HSE06-D3(BJ)//r2SCAN+rVV10 gives the reaction O-H* + (O)2GaMe* → (O)3Ga* + CH4 (later ligand exchange; following O-H* + GaMe3 → O-GaMe2* + CH4 and then O-H* + O-GaMe2* → (O)2GaMe* + CH4; the grafted Ga is bonded to two O and two OH of the surface) on OH-terminated β-Ga2O3(010) with 5.8 terminal OH/nm² plus 5.8 bridging OH/nm² (surface cell area 1.37 nm²) (remark: r2SCAN+rVV10 missed its lab check on barriers) an activation barrier of 1.61 eV and a reverse barrier (from the adsorbed products) of 1.21 eV. RPBE//r2SCAN+rVV10 gives the reaction N-H* + CoCp2 → N-Co(C5H5)* + CpH (first ligand exchange) on β-Si3N4(0001), surface coverage 6.0 NH2 nm⁻² and 6.0 NH nm⁻² (surface cell area 1.50 nm²) (remark: r2SCAN+rVV10 missed its lab check on barriers; a spin crossing wasn't calculated) an activation barrier (from the adsorbed state) of 2.67 eV, a transition-state energy (relative to the separated reactants) of 2.97 eV, a reverse barrier (from the adsorbed products) of 0.44 eV and an overall barrier (largest rise from any state to a later one, desorption included) of 2.97 eV. rev-vdW-DF2//r2SCAN+rVV10 gives the reaction C2H2(g) → C2H2* (addition to dangling bonds; one C atom bonds to each site) at the two atoms of one dimer (bare Ge and bare Ge) on Ge(001)-(2×1) with all other surface sites capped by H (surface cell area 2.56 nm²) (remark: r2SCAN+rVV10 missed its lab check on barriers) an activation barrier (from the adsorbed state) of 0.21 eV, a transition-state energy (relative to the separated reactants) of -0.21 eV and a reverse barrier of 1.54 eV. rev-vdW-DF2//r2SCAN+rVV10 predicts that the reaction Al(CH3)3(g) → Al(CH3)2* + CH3* (dissociative adsorption) at two neighbouring atoms of a step's edge (bare C and bare C) on bilayer-stepped 4H-SiC(0001), otherwise H-saturated (surface cell area 2.62 nm²) (remark: r2SCAN+rVV10 missed its lab check on barriers; a barrierless path may exist; a lower path may exist; a spin crossing wasn't calculated; its electronic state is in doubt) has an activation barrier (from the adsorbed state) of 0.80 eV, a transition-state energy (relative to the separated reactants) of 0.34 eV, a reverse barrier of 3.64 eV and an overall barrier (largest rise from any state to a later one) of 0.80 eV. r2SCAN+rVV10 predicts that the etch step (*O)SiF3 + H2(g) → *OH + SiHF3(g) (H2 breaking the last Si-O back bond; once the site has reacted with 2 HF) on α-cristobalite SiO2(101) with 4.9 single silanols per nm² (1.63 nm² cell) (remark: this method missed its lab check on barriers) has an activation barrier (from the adsorbed state) of 2.23 eV, a transition-state energy (relative to the separated reactants) of 2.16 eV, a reverse barrier (from the adsorbed products) of 1.21 eV and an overall barrier (largest rise from any state to a later one, desorption included) of 2.23 eV. r2SCAN+rVV10 predicts that the reaction MoO2Br2 → MoO2Br* + Br* on clean cobalt (0001) surface (0.84 nm² surface unit cell) (remark: this method missed its lab check on barriers; the adsorbed molecule has a nearly broken bond) has an activation barrier (from the adsorbed state) of 0.07 eV. rev-vdW-DF2//r2SCAN+rVV10 gives the reaction Cl* + H* → HCl(g) (recombinative desorption) at neighbouring atoms of two dimers in one row (Si-Cl and Ge-H) on otherwise clean Si0.75Ge0.25(001)-2×1, strained to the lattice of Si (−1.0%) (2.36 nm² cell) (remark: r2SCAN+rVV10 missed its lab check on barriers; no saddle was found; one random arrangement of the alloy) an activation barrier of 1.88 eV. r2SCAN+rVV10 gives the reaction O-H* + SiH3Me → O-SiH2Me* + H2 (SiH3Me = methylsilane) on amorphous HfO2 with 6.7 OH/nm² (1.19 nm² surface unit cell) (remark: this method missed its lab check on barriers; one patch of a glass that a learned potential made; other bonds change too) an activation barrier (from the adsorbed state) of 0.72 eV and a transition-state energy (relative to the separated reactants) of 0.13 eV. rev-vdW-DF2//r2SCAN+rVV10 gives the reaction OH* + Hacac → acac* + H2O (Hacac = acetylacetone (enol)) on a-WO3 surface (4.1 OH nm⁻²) representing the native oxide of tungsten (1.46 nm² surface unit cell) (remark: r2SCAN+rVV10 missed its lab check on barriers; one patch of a glass that a learned potential made) an activation barrier (from the adsorbed state) of 1.30 eV and a transition-state energy (relative to the separated reactants) of 0.38 eV. rev-vdW-DF2//r2SCAN+rVV10 predicts that the reaction BuNH2 → C4H10N* + H* (by N-H scission; BuNH2 = butylamine) on bare Cu(111) (0.88 nm² cell) (remark: r2SCAN+rVV10 missed its lab check on barriers) has an activation barrier (from the adsorbed state) of 1.62 eV and a transition-state energy (relative to the separated reactants) of 0.63 eV. HSE06-D3(BJ)//r2SCAN+rVV10 predicts that the etch step (*Si)GeHCl2 → *SiCl + GeHCl(g) (GeHCl leaving) on Si(111), with one H on each top Si atom (1.15 nm² cell) (remark: r2SCAN+rVV10 missed its lab check on barriers) has an activation barrier of 1.40 eV, a reverse barrier (from an intermediate) of 0.59 eV and an overall barrier (largest rise from any state to a later one, desorption included) of 1.58 eV. rev-vdW-DF2//r2SCAN+rVV10 gives the reaction O-H* + HfCp2Me2 → O-Hf(C5H5)2Me* + CH4 (HfCp2Me2 = bis(cyclopentadienyl)dimethylhafnium) on amorphous Ta2O5 with 4.7 OH/nm² (1.27 nm² surface unit cell) (remark: r2SCAN+rVV10 missed its lab check on barriers; one patch of a glass that a learned potential made; the saddle covers only part of the step; the slab has a lower form) an activation barrier (from the adsorbed state) of 0.36 eV and a transition-state energy (relative to the separated reactants) of -0.80 eV.